Computed values

We ran HSE06 on InAl2F9 (space group P321) and found that its theoretical least direct gap is 8.00 eV and its theoretical band gap with spin-orbit coupling is 7.84 eV.

We ran r²SCAN on Si3PON5 (space group P21) and found that its magnetic moment is 0.00 μB/atom.

When Ba2CuTeO6 (space group P-1) is calculated with r2SCAN+U, the bulk modulus is 97 GPa.

When the (10-13) surface of ScTi2Ru3 (space group P-3m1) is calculated with r²SCAN, the surface energy is 2.70 J/m2.

We ran r2SCAN+DMFT at 600 K with no U on the anions, paramagnetic, from the conductivity under 0.5 eV on Ti4N4F (space group I4/mmm) (double counting: following, bands: r2scan, kelvin: 600, wavelength: 633) and found that its plasma energy of the conductivity under 0.5 eV by DMFT is 4.92 eV.

When KCu3Au2 (space group P6/mmm) is calculated with r²SCAN, the redness a* less yellowness b* is -4.0.

When Cd2SbAs (space group Pca21) (temperature: 600, bands: hse06, carriers: holes, doping: 19) is calculated with AMSET without the carriers' screening of phonons (r2SCAN's bands fitted to HSE06's, with spin-orbit coupling), the mobility of holes at 600 K by AMSET is 85 cm²/(V s), the mobility of holes at 600 K by AMSET along the second-best axis is 81 cm²/(V s), the share of polar phonons in the pure crystal's scattering of holes at 600 K is 97 %, the rate at which polar phonons scatter holes in the pure crystal at 600 K is 57.4 per ps, the mobility with 10¹⁹ holes per cm³ at 600 K by AMSET is 77 cm²/(V s) and the conductivity with 10¹⁹ holes per cm³ at 600 K by AMSET is 124 S/cm.

When the (001) face of GeTe3 (space group P4/mmm) is calculated with r2SCAN+rVV10 (remark: perhaps lowered by a distortion), the surface energy is 0.28 J/m2.